{"compound": "PdAuBi4", "space_group": "P21/c", "system": "(010) surface, 10.2 Å film", "method": "vdW-DF2", "density of states within about 0.2 eV of the Fermi energy [states/eV per atom]": 0.457}